First-principles data

Task: estimate the r2SCAN+rVV10 result for the reaction Si-O + HCl → Si-Cl + H-O of one molecule with one Si-O bond in SiO$_2$ (amorphous, Si:OH = 6:1, model formula Si$_{36}$O$_{75}$H$_6$) (for one 1.61 Å Si–O bond selected for low product energy, attacked Si coordinated by 4 O, leaving O by 2 Si, Si–O–Si angle 141°) (remark: not checked against measurements; the glass is a bond-switching model).
Answer: reactant complex energy with respect to the isolated molecule and the empty glass -0.23 eV

Task: estimate the PBE0-D3(BJ) on r2SCAN+rVV10 geometries result for the reaction Si-O + HF → Si-F + H-O of one molecule with one Si-O bond in normal-density amorphous SiO$_2$ generated by bond switching (one scissile bond of 1.62 Å selected for a low-lying transition state, with 4 O around the target Si and 2 Si around the leaving O, whose other bond is at 122° to it) (remark: not checked against measurements; the glass is a bond-switching model).
Answer: reactant complex energy with respect to the isolated molecule and the empty glass -0.38 eV

Q: What does r2SCAN+rVV10 give for the reaction Si-CH3 + HF → Si-F + CH4 of one molecule with one Si-CH3 bond in organosilicate glass (SiCOH) with two methyl groups to three Si (modelled as Si27C18O45H54) (at one 1.84 Å bond picked as typical, with the attacked Si bonded to 3 O and 1 C, and the leaving C to 3 H and 1 Si at angles of 110°, 111° and 111° to the bond) (remark: not checked against measurements; the glass is a bond-switching model)?
A: The reactant complex energy with respect to the isolated molecule and the empty glass is -0.46 eV.

Task: estimate the r2SCAN+rVV10 result for the reaction Si-H + H2 → Si-H + H2 of one molecule with one Si-H bond in hydrogenated amorphous silicon (a-Si:H) containing 10% hydrogen (H$_{12}$Si$_{108}$ supercell) (at one 1.49 Å bond picked as typical, with the attacked Si bonded to 1 H and 3 Si, and the leaving H to 1 Si) (remark: not checked against measurements; a learned potential made the glass; some cells of the glass have a lower form).
Answer: reactant complex energy with respect to the isolated molecule and the empty glass 0.22 eV

Task: estimate the r2SCAN on r2SCAN+rVV10 geometries result for the reaction Al-O + H2O → Al-OH + H-O of one molecule with one Al-O bond in a-MgAl$_2$O$_4$ (one bond chosen as representative, 1.78 Å long, coordination 4 O at the attacked Al and 3 Al at the leaving O, angles to the bond at that O 112° and 117°) (remark: not checked against measurements; a learned potential made the glass; other bonds change too; the search is unsure in glasses with a metal).
Answer: reactant complex energy with respect to the isolated molecule and the empty glass 0.33 eV

Task: estimate the PBE0-D3(BJ) on r2SCAN+rVV10 geometries result for the reaction Si-N + HF → Si-F + H-N of one molecule with one Si-N bond in non-crystalline SiOCN with 11 atom % H (represented by Si$_{40}$O$_{40}$N$_{18}$C$_{10}$H$_{14}$) (for one 1.75 Å bond chosen to give a low-energy product, with 2 O plus 2 N around the Si under attack and 3 Si around the leaving N, at 125° and 126° to the bond) (remark: not checked against measurements; the glass is a bond-switching model).
Answer: reactant complex energy with respect to the isolated molecule and the empty glass -0.41 eV

Task: estimate the PBE0-D3(BJ) on r2SCAN+rVV10 geometries result for the reaction Zr-O + H2O → Zr-OH + H-O of one molecule with one Zr-O bond in a-ZrO$_2$ (one bond chosen as representative, 2.05 Å long, coordination 7 O at the attacked Zr and 3 Zr at the leaving O, angles to the bond at that O 98° and 140°) (remark: not checked against measurements; a learned potential made the glass; other bonds change too; the search is unsure in glasses with a metal).
Answer: reactant complex energy with respect to the isolated molecule and the empty glass 1.51 eV

Task: estimate the rev-vdW-DF2 on r2SCAN+rVV10 geometries result for the reaction Si-N + H2O → Si-OH + H-N of one molecule with one Si-N bond in non-crystalline SiBCN with 8 atom % H (represented by Si$_{28}$B$_{24}$N$_{54}$C$_8$H$_{10}$) (single 1.84 Å bond picked for low TS energy, attacked Si 4-fold coordinated by N, leaving N 3-fold coordinated by Si with its other bonds at 108° and 129° to this one) (remark: not checked against measurements; the glass is a bond-switching model; this glass's gap and easiest reactions may be those of defects).
Answer: reactant complex energy with respect to the isolated molecule and the empty glass -0.84 eV